Simulation summary

crystal & symmetry & functional & remark & result & experimental value \\
\hline
MgZn2O3 & P-3m1 & r2SCAN & - & ∂Eg/∂p 32.0 meV/GPa; calculated hydrostatic deformation potential of the gap (dE_g/dlnV) -5.86 eV; calculated direct band gap deformation potential ∂Eg,dir/∂ln V -5.86 eV; inverse volume compressibility 183 GPa & - \\
alpha-samarium sesquisulfide & - & r2SCAN & 4f levels left out & ∂Eg/∂p -30.3 meV/GPa; calculated hydrostatic deformation potential of the gap (dE_g/dlnV) 2.51 eV; calculated direct band gap deformation potential ∂Eg,dir/∂ln V 2.53 eV; inverse volume compressibility 82.7 GPa & - \\
Ba2PCl & R-3m & r2SCAN+rVV10 & - & ∂Eg/∂p -82.2 meV/GPa; calculated hydrostatic deformation potential of the gap (dE_g/dlnV) 2.57 eV; calculated direct band gap deformation potential ∂Eg,dir/∂ln V 2.57 eV; inverse volume compressibility 31.2 GPa & - \\
Rb3Mg2Br2Cl5 & I4/mmm, #139 & r2SCAN+rVV10 & - & ∂Eg/∂p 156 meV/GPa; calculated hydrostatic deformation potential of the gap (dE_g/dlnV) -4.43 eV; calculated direct band gap deformation potential ∂Eg,dir/∂ln V -4.48 eV; inverse volume compressibility 28.3 GPa & - \\
cation-ordered wurtzite Zn3WN4 & - & r2SCAN & - & ∂Eg/∂p 24.3 meV/GPa; calculated hydrostatic deformation potential of the gap (dE_g/dlnV) -3.93 eV; inverse volume compressibility 162 GPa & - \\
YPS & P2_1/m, #11 & r2SCAN & - & ∂Eg/∂p 23.0 meV/GPa; calculated hydrostatic deformation potential of the gap (dE_g/dlnV) -2.89 eV; calculated direct band gap deformation potential ∂Eg,dir/∂ln V -2.89 eV; inverse volume compressibility 126 GPa & Y2Si2O7 (γ, P21/c): bulk modulus = 112 GPa (ceramic) \\
C8H22I6N2 & P-1 & r2SCAN+rVV10 & - & ∂Eg/∂p -136 meV/GPa; calculated hydrostatic deformation potential of the gap (dE_g/dlnV) 1.35 eV; calculated direct band gap deformation potential ∂Eg,dir/∂ln V 1.37 eV; inverse volume compressibility 9.9 GPa & - \\
Ni6OF11 & P1, #1 & r2SCAN+U & - & ∂Eg/∂p -34.1 meV/GPa; calculated hydrostatic deformation potential of the gap (dE_g/dlnV) 4.19 eV; logarithmic volume derivative of the magnetic moment 0.05; inverse volume compressibility 123 GPa & - \\
ZrSn2Se4 & Pbam, #55 & r2SCAN+rVV10 & - & ∂Eg/∂p -160 meV/GPa; calculated hydrostatic deformation potential of the gap (dE_g/dlnV) 2.96 eV; calculated direct band gap deformation potential ∂Eg,dir/∂ln V 2.59 eV; inverse volume compressibility 18.4 GPa & - \\
Ag2TeF6 & P4_2/mnm, #136 & r2SCAN & - & ∂Eg/∂p -39.4 meV/GPa; calculated hydrostatic deformation potential of the gap (dE_g/dlnV) 1.76 eV; inverse volume compressibility 44.7 GPa & - \\
YSc2AlS6 & R3 & r2SCAN & - & ∂Eg/∂p -10.1 meV/GPa; calculated hydrostatic deformation potential of the gap (dE_g/dlnV) 0.89 eV; calculated direct band gap deformation potential ∂Eg,dir/∂ln V -0.34 eV; inverse volume compressibility 87.7 GPa & - \\
MgHfPd2Sb2 & I-42d, #122 & r2SCAN & - & ∂Eg/∂p 3.2 meV/GPa; calculated hydrostatic deformation potential of the gap (dE_g/dlnV) -0.35 eV; calculated direct band gap deformation potential ∂Eg,dir/∂ln V 0.48 eV; inverse volume compressibility 109 GPa & - \\
SrPtWO6 & P312, #149 & r2SCAN & - & ∂Eg/∂p 5.8 meV/GPa; calculated hydrostatic deformation potential of the gap (dE_g/dlnV) -0.55 eV; calculated direct band gap deformation potential ∂Eg,dir/∂ln V -0.58 eV; inverse volume compressibility 93.9 GPa & - \\
Ca6NbO8 & Fm-3m, #225 & r2SCAN & - & ∂Eg/∂p -15.9 meV/GPa; calculated hydrostatic deformation potential of the gap (dE_g/dlnV) 1.74 eV; calculated direct band gap deformation potential ∂Eg,dir/∂ln V 1.14 eV; logarithmic volume derivative of the magnetic moment 0.15; inverse volume compressibility 110 GPa & - \\
Sr2YCu2NbO8 & P4/mmm, #123 & r2SCAN & - & ∂Eg/∂p 7.4 meV/GPa; calculated hydrostatic deformation potential of the gap (dE_g/dlnV) -1.04 eV; calculated direct band gap deformation potential ∂Eg,dir/∂ln V 0.35 eV; logarithmic volume derivative of the magnetic moment 0.35; inverse volume compressibility 141 GPa & - \\
HfRuTe & F-43m, #216 & r2SCAN & - & ∂Eg/∂p 50.1 meV/GPa; calculated hydrostatic deformation potential of the gap (dE_g/dlnV) -7.86 eV; calculated direct band gap deformation potential ∂Eg,dir/∂ln V -7.86 eV; inverse volume compressibility 157 GPa & - \\
monoclinic chromic chloride & - & r2SCAN+U+rVV10 & - & ∂Eg/∂p -4.2 meV/GPa; calculated hydrostatic deformation potential of the gap (dE_g/dlnV) 0.09 eV; calculated direct band gap deformation potential ∂Eg,dir/∂ln V 1.20 eV; logarithmic volume derivative of the magnetic moment 0.08; inverse volume compressibility 20.7 GPa & - \\
Cd2GeP4 & Pnma & r2SCAN & - & ∂Eg/∂p 11.9 meV/GPa; calculated hydrostatic deformation potential of the gap (dE_g/dlnV) -0.73 eV; inverse volume compressibility 60.8 GPa & - \\
K2MgPt2O6 & C2/m, #12 & r2SCAN & - & ∂Eg/∂p 35.2 meV/GPa; calculated hydrostatic deformation potential of the gap (dE_g/dlnV) -3.14 eV; calculated direct band gap deformation potential ∂Eg,dir/∂ln V -2.83 eV; inverse volume compressibility 89.4 GPa & - \\
MnPdTeO6 & P-31c, #163 & r2SCAN+U & - & ∂Eg/∂p -41.7 meV/GPa; calculated hydrostatic deformation potential of the gap (dE_g/dlnV) 4.96 eV; calculated direct band gap deformation potential ∂Eg,dir/∂ln V 4.96 eV; logarithmic volume derivative of the magnetic moment 0.09; inverse volume compressibility 119 GPa & - \\
Ce4ThO10 & I4/m & r2SCAN & - & ∂Eg/∂p 17.8 meV/GPa; calculated hydrostatic deformation potential of the gap (dE_g/dlnV) -3.42 eV; calculated direct band gap deformation potential ∂Eg,dir/∂ln V -3.45 eV; inverse volume compressibility 192 GPa & - \\
CrAsSe & Pca21 & r2SCAN & - & ∂Eg/∂p 36.4 meV/GPa; calculated hydrostatic deformation potential of the gap (dE_g/dlnV) -3.26 eV; calculated direct band gap deformation potential ∂Eg,dir/∂ln V -2.90 eV; logarithmic volume derivative of the magnetic moment 0.49; inverse volume compressibility 89.6 GPa & - \\
Na3Sr2SbO6 & C2/m, #12 & r2SCAN & - & ∂Eg/∂p 69.5 meV/GPa; calculated hydrostatic deformation potential of the gap (dE_g/dlnV) -4.39 eV; calculated direct band gap deformation potential ∂Eg,dir/∂ln V -4.61 eV; inverse volume compressibility 63.2 GPa & - \\
LaAlV2O8 & P-3m1, #164 & r2SCAN & - & ∂Eg/∂p 14.6 meV/GPa; calculated hydrostatic deformation potential of the gap (dE_g/dlnV) -1.71 eV; calculated direct band gap deformation potential ∂Eg,dir/∂ln V -1.70 eV; inverse volume compressibility 117 GPa & - \\
BaGeB2S6 & P1, #1 & r2SCAN & - & ∂Eg/∂p -9.2 meV/GPa; calculated hydrostatic deformation potential of the gap (dE_g/dlnV) 0.44 eV; calculated direct band gap deformation potential ∂Eg,dir/∂ln V 0.29 eV; inverse volume compressibility 47.6 GPa & - \\
CsBC3BrF9 & P2_13, #198 & r2SCAN & - & ∂Eg/∂p 72.5 meV/GPa; calculated hydrostatic deformation potential of the gap (dE_g/dlnV) -0.61 eV; calculated direct band gap deformation potential ∂Eg,dir/∂ln V -0.67 eV; inverse volume compressibility 8.4 GPa & - \\
vanadium trifluoride oxide & P2_1/c, #14 & r2SCAN+rVV10 & - & ∂Eg/∂p -38.3 meV/GPa; calculated hydrostatic deformation potential of the gap (dE_g/dlnV) 0.74 eV; calculated direct band gap deformation potential ∂Eg,dir/∂ln V 0.55 eV; inverse volume compressibility 19.3 GPa & - \\
GeSi2As3 & C2/m, #12 & r2SCAN+rVV10 & - & ∂Eg/∂p -234 meV/GPa; calculated hydrostatic deformation potential of the gap (dE_g/dlnV) 5.22 eV; calculated direct band gap deformation potential ∂Eg,dir/∂ln V 5.04 eV; inverse volume compressibility 22.3 GPa & - \\
Dy2Cu(SO4)2(TeO3)2 & P-1, #2 & r2SCAN & 4f levels left out; 4f moments left out & ∂Eg/∂p 35.5 meV/GPa; calculated hydrostatic deformation potential of the gap (dE_g/dlnV) -2.10 eV; calculated direct band gap deformation potential ∂Eg,dir/∂ln V -2.11 eV; logarithmic volume derivative of the magnetic moment -0.08; inverse volume compressibility 59.1 GPa & - \\
SrSe2 & I4/mcm & r2SCAN+rVV10 & - & ∂Eg/∂p -7.0 meV/GPa; calculated hydrostatic deformation potential of the gap (dE_g/dlnV) 0.33 eV; calculated direct band gap deformation potential ∂Eg,dir/∂ln V -0.97 eV; inverse volume compressibility 47.1 GPa & - \\
Zn4MnO5 & P3m1, #156 & r2SCAN+U & - & ∂Eg/∂p 1.1 meV/GPa; calculated hydrostatic deformation potential of the gap (dE_g/dlnV) -0.16 eV; calculated direct band gap deformation potential ∂Eg,dir/∂ln V -0.21 eV; logarithmic volume derivative of the magnetic moment 0.13; inverse volume compressibility 142 GPa & - \\
PdSiTe3 & C2/m, #12 & r2SCAN+rVV10 & - & ∂Eg/∂p -182 meV/GPa; calculated hydrostatic deformation potential of the gap (dE_g/dlnV) 3.59 eV; calculated direct band gap deformation potential ∂Eg,dir/∂ln V 3.42 eV; inverse volume compressibility 19.7 GPa & - \\